formula & case & functional & remark & theoretical band gap (counting any defect levels) [eV] \\
\hline
Ge-doped m-HfO$_{2}$ (P21/c), 25 cat% Ge & 0 GPa, Hf$_{24}$Ge$_{8}$O$_{64}$ quasirandom supercell, single configuration & GGA-PBEsol & not checked against measurements; the monoclinic phase is strongly distorted & 3.19 \\